Crystal	Symmetry	System	Theory	Remark	Result
Co4FeNi3	Pm	-	PET-OMat-S (machine-learned potential)	-	average volume per atom 11 Å3/atom
As2Na2Th	P-3m1	(10-11) slab, 17.2 Å thin film	r2SCAN	-	surface energy per unit area 1.4 J m-2
N4Nb2TaV	P-6m2	substitutional chromium on the vanadium site (Cr_V), on 1 of 4 sublattice sites	PBEsol	-	density of states within about 0.4 eV of the Fermi energy 0.176 states/eV per atom
TaW3Mo4Ru4Pt4	Immm	-	r2SCAN	-	calculated density 15.93 g/cm^3; ⟨dNN⟩ 2.737 Å; a 7.824 Å; length of lattice vector b 7.829 Å; unit cell dimension c 7.830 Å; W–neighbour distance averaged over the 12 closest atoms 2.759 Å
Al9Ca2Y	R-3m	neutral aluminum-site vacancy (VAl) (site 1 of 3), 48-site supercell	r2SCAN	-	density of states within about 0.4 eV of the Fermi energy 0.401 states/eV per atom
AgNbS4Ta	P3m1	sheet, 1 layer thick	MS-PBEl	doubtful: it includes the strain energy of another functional's geometry	formation energy from the elements -0.8 eV atom⁻¹
tolovkite (IrSbS)	P213	(001) surface, 12.1 Å film	HISS	-	electron affinity 4.3 eV
Ge2HfTaV2	P4mm	substitutional zirconium on the hafnium site (Zr_Hf), on 1 of 4 sublattice sites	r2SCAN+D3(BJ)-ATM	-	ΔE_sub -0.1 eV